DFT results

Q: What does r2SCAN give for a Ga atom (bonded to 4 O; 3.64 Å from the defect) at interstitial H (charge +1; as a hydroxyl; nearest metals Ga at 2.3 Å, Zn at 2.7 Å, In at 2.7 Å, Ga at 2.9 Å and In at 2.9 Å) in amorphous In-Ga-Zn oxide (In:Ga:Zn = 1:3:2) (remark: such values missed their lab check; a learned potential made the glass)?
A: The C_Q(⁷¹Ga) is -13.5 MHz and the asymmetry parameter of the nuclear quadrupole interaction is 0.29.

Task: estimate the HSE06 on r2SCAN geometries result for a Ga atom (bonded to 4 O; 3.99 Å from the defect) at interstitial H (charge +1; as a hydroxyl; nearest metals Ga at 2.3 Å, Ga at 2.4 Å, Ga at 2.4 Å, Ga at 2.8 Å and Ga at 3.0 Å) in non-crystalline Ga2O3 (remark: such values missed their lab check; a learned potential made the glass).
Answer: C_Q(⁷¹Ga) -17.6 MHz

Task: estimate the LAK on r2SCAN geometries result for a Ga atom (neighbours O at 1.88, 1.90, 1.95 and 2.01 Å; H at 1.67 Å; nearest metal In at 2.95 Å; 1.67 Å from the defect) at an O vacancy holding two H (charge 0; as two H on metals; the missing O was bonded to 2 In, 1 Ga and 1 Zn; nearest metals Ga at 2.1 Å, In at 2.2 Å, Zn at 2.3 Å, In at 2.5 Å and Zn at 3.2 Å) in non-crystalline InGaZnO4 (remark: such values missed their lab check; a learned potential made the glass; the sign means little, as η is near 1).
Answer: C_Q(⁷¹Ga) 8.3 MHz and asymmetry parameter of the nuclear quadrupole interaction 0.95

Task: estimate the r2SCAN result for a Ga atom (bonded to 4 O; 3.57 Å from the defect) at an O vacancy holding one H (charge +1; as H on metal; the missing O was bonded to 2 Ga and 2 Zn; nearest metals Zn at 1.8 Å, Zn at 2.0 Å, Ga at 2.5 Å, Zn at 3.0 Å and Ga at 3.0 Å) in non-crystalline Ga-Zn oxide of metal composition Ga:Zn = 1:1 (remark: such values missed their lab check; a learned potential made the glass).
Answer: C_Q(⁷¹Ga) -13.2 MHz and asymmetry parameter of the nuclear quadrupole interaction 0.73

Task: estimate the r2SCAN result for a Ga atom (bonded to 5 O at 1.84 to 2.03 Å) in a-InGaZnO (In:Ga:Zn = 1:4:1) (defect-free, melt-quenched sample 1) (remark: such values missed their lab check; a learned potential made the glass).
Answer: C_Q(⁷¹Ga) -20.5 MHz and asymmetry parameter of the nuclear quadrupole interaction 0.28

Q: What does HSE06 on r2SCAN geometries give for a Ga atom (bonded to 4 O; 3.43 Å from the defect) at an O vacancy holding one H (charge +1; as H on metal; the missing O was bonded to 3 In and 1 Ga; nearest metals In at 2.1 Å, In at 2.4 Å, In at 2.5 Å, Ga at 3.2 Å and Ga at 3.4 Å) in non-crystalline In-Ga oxide of metal composition In:Ga = 3:1 (remark: such values missed their lab check; a learned potential made the glass; includes a lasting rearrangement of the glass)?
A: The C_Q(⁷¹Ga) is 16.6 MHz.

Task: estimate the LAK on r2SCAN geometries result for a Ga atom (bonded to 5 O at 1.85 to 2.10 Å) in a-InGaZnO (In:Ga:Zn = 2:2:1) (defect-free, melt-quenched sample 1) (remark: such values missed their lab check; a learned potential made the glass).
Answer: C_Q(⁷¹Ga) 12.3 MHz

Task: estimate the r2SCAN result for a Ga atom (bonded to 4 O; 3.78 Å from the defect) at an O vacancy holding one H (charge -1; as H on metal; the missing O was bonded to 3 In and 1 Ga; nearest metals In at 1.7 Å, Ga at 2.2 Å, In at 2.2 Å, Ga at 2.5 Å and Ga at 3.5 Å) in non-crystalline In-Ga oxide of metal composition In:Ga = 2:1 (remark: such values missed their lab check; a learned potential made the glass; metals trap two of the electrons, and in HSE06 such forms are almost never as stable as charge +1).
Answer: C_Q(⁷¹Ga) 17.5 MHz and asymmetry parameter of the nuclear quadrupole interaction 0.55

Task: estimate the r2SCAN with semicore states result for a Ga atom (bonded to 5 O at 1.93 to 1.99 Å) in a-InGaZnO (In:Ga:Zn = 4:1:1) (defect-free, melt-quenched sample 1) (remark: such values missed their lab check; a learned potential made the glass).
Answer: C_Q(⁷¹Ga) 18.8 MHz

Q: What does HSE06 on r2SCAN geometries give for a Ga atom (bonded to 5 O at 1.89 to 2.02 Å) in non-crystalline In-Ga oxide of metal composition In:Ga = 1:2 (defect-free, melt-quenched sample 1) (remark: such values missed their lab check; a learned potential made the glass)?
A: The C_Q(⁷¹Ga) is 17.4 MHz.

Q: What does LAK on r2SCAN geometries give for a Ga atom (bonded to 4 O; 3.46 Å from the defect) at an O vacancy (charge +2; the missing O was bonded to 2 In and 1 Ga; nearest metals In at 2.3 Å, Ga at 2.4 Å, In at 2.4 Å, In at 2.7 Å and Ga at 3.5 Å) in a-InGaZnO (In:Ga:Zn = 2:1:1) (remark: such values missed their lab check; a learned potential made the glass; includes a lasting rearrangement of the glass)?
A: The C_Q(⁷¹Ga) is 17.9 MHz.

Task: estimate the r2SCAN with semicore states result for a Ga atom (bonded to 5 O at 1.90 to 1.95 Å) in non-crystalline In-Ga oxide of metal composition In:Ga = 1:5 (defect-free, melt-quenched sample 1) (remark: such values missed their lab check; a learned potential made the glass).
Answer: C_Q(⁷¹Ga) 14.7 MHz

Q: What does r2SCAN give for a Ga atom (bonded to 4 O; 2.40 Å from the defect) at interstitial H (charge -1; as a hydroxyl; nearest metals Ga at 2.4 Å, Ga at 2.6 Å, Ga at 2.6 Å, Ga at 2.8 Å and Zn at 2.8 Å) in non-crystalline Ga-Zn oxide of metal composition Ga:Zn = 5:1 (remark: such values missed their lab check; a learned potential made the glass; it may ionize in a larger cell; metals trap two of the electrons, and in HSE06 such forms are almost never as stable as charge +1; includes a lasting rearrangement of the glass)?
A: The C_Q(⁷¹Ga) is 7.8 MHz and the asymmetry parameter of the nuclear quadrupole interaction is 0.79.

Task: estimate the r2SCAN result for a Ga atom (bonded to 4 O at 1.80 to 1.85 Å) (the higher in coupling of 2 such) in a-InGaZnO (In:Ga:Zn = 1:2:1) (defect-free, melt-quenched sample 3) (remark: such values missed their lab check; a learned potential made the glass).
Answer: C_Q(⁷¹Ga) -9.9 MHz and asymmetry parameter of the nuclear quadrupole interaction 0.72

Q: What does LAK on r2SCAN geometries give for a Ga atom (bonded to 4 O; to 5 O without the defect; 2.25 Å from the defect) at an O vacancy holding two H (charge +2; as one H on metal and a hydroxyl; the missing O was bonded to 2 In, 1 Ga and 1 Zn; nearest metals In at 2.0 Å, In at 2.2 Å, Ga at 2.2 Å, Zn at 2.9 Å and Ga at 3.4 Å) in a-InGaZnO (In:Ga:Zn = 3:1:2) (remark: such values missed their lab check; a learned potential made the glass)?
A: The C_Q(⁷¹Ga) is 11.9 MHz.

Task: estimate the LAK on r2SCAN geometries result for a Ga atom (bonded to 5 O; to 4 O without the defect; 3.01 Å from the defect) at an O vacancy holding two H (charge +2; as one H on metal and a hydroxyl; the missing O was bonded to 3 In and 1 Ga; nearest metals Ga at 1.7 Å, In at 2.3 Å, In at 2.6 Å, In at 2.9 Å and In at 3.3 Å) in a-InGaZnO (In:Ga:Zn = 3:1:1) (remark: such values missed their lab check; a learned potential made the glass; the sign means little, as η is near 1).
Answer: C_Q(⁷¹Ga) -16.1 MHz

Task: estimate the LAK on r2SCAN geometries result for a Ga atom (bonded to 4 O; 3.50 Å from the defect) at an O vacancy holding two H (charge +2; as one H on metal and a hydroxyl; the missing O was bonded to 2 In and 1 Ga; nearest metals Ga at 1.9 Å, In at 2.3 Å, In at 2.3 Å, Ga at 3.6 Å and In at 3.7 Å) in non-crystalline In-Ga oxide of metal composition In:Ga = 1:1 (remark: such values missed their lab check; a learned potential made the glass).
Answer: C_Q(⁷¹Ga) -19.0 MHz